* SiC (F-43m), C knock-on, E_PKA = 18.8 eV, one run, T = 0 K, 184 atoms, CN = 4 (Si), initial velocity ≈3° off [100] and 52° off the PKA→bonded neighbor vector, impact parameter b = 0.2 Å to C 4.3 Å ahead: RPBE on r2SCAN geometries (remark: not checked against measurements) potential energy over the perfect crystal's (at the trajectory's highest frame) 15.69 eV
* Si3N4, N knock-on, beta-Si3N4, struck atom on a threefold rotation axis, 3 bonds to Si, box of 182 atoms at 0 K, initial kinetic energy 14.3 eV directed at approx. 3° to [-1010], 50° from the vector to a bonded atom, Si atom 1.1 Å ahead and 1.3 Å off the recoil line, single simulation: HSE06 on r2SCAN geometries (remark: not checked against measurements) potential energy over the perfect crystal's (at the trajectory's highest frame) 12.44 eV